Simulation summary

Sr3SbBr3 (Pm-3m, #221) was studied in r2SCAN+rVV10, where its net magnetization equals 0.00 μB/atom.
NpMgGe (P4/nmm, #129) was studied in DFT-PBE, where its net magnetization equals 1.65 μB/atom.
In6IrO12 (R-3, #148) was studied in DFT-r2SCAN, where its volume equals 12.2 A^3/atom.
Within DFT-HSE06, spinel Co2TiO4 (Fd-3m, #227) is found to have a HSE06 band gap of 3.29 eV.
Within DFT-PBE, LaIrGe3 (I4mm, #107) is found to have an E_form of -0.72 eV atom⁻¹.
Cs2Te (Pnma, #62) was studied in DFT-r2SCAN, where its calculated density equals 4.09 g cm⁻³, its energy relative to the most stable decomposition products equals -166 meV per atom and its E_coh equals 2.45 eV atom⁻¹. As measured, Cs2Te (Pnma) has a density of 4.3 g/cm³ (pycnometric).
Within DFT-PBE, LiMgCuGe (F-43m, #216) is found to have an E_form of -0.17 eV atom⁻¹.
Cs3SrBr5 (C2/c, #15) was studied in r2SCAN+rVV10, where its E_form equals -2.17 eV atom⁻¹.
KZrTiF7 (Cmcm, #63) was studied in DFT-r2SCAN, where its E_form equals -3.64 eV atom⁻¹.
Hf2Ir6B7 (P-3) was studied in DFT-PBE, where its net magnetization equals 0.00 μB/atom.
Within DFT-r2SCAN, Y2Hf2O7 (P21, #4) is found to have a calculated smallest direct band-gap energy Eg,dir of 4.59 eV.
Within r2SCAN+U+rVV10, AgFeBr4 (P-42c, #112) is found to have a calculated density of 4.27 g cm⁻³ and an energy relative to the most stable decomposition products of 40 meV per atom.